First-principles data

- BaSrNiSbO6 (F-43m, No. 216), biaxially strained by +2% in the (001) plane: DFT (PBEsol) calculated band-gap energy 0.00 eV